Calculated properties

Crystal	Case	Theory	Bader charge of Hf (ground state) [e]	Change in the Bader charge of Hf (from the perfect crystal) [e]
baddeleyite-type HfO₂	complex of a sulfur substitutional on oxygen and a sulfur substitutional on oxygen, charge 0, on the O site with 3 Hf at 2.04 to 2.14 Å, atom: Hf with 5 O at 2.07 to 2.31 Å and 2 S at 2.39 to 2.43 Å, 2.4 Å from the defect	DFT-r2SCAN	2.44	-0.21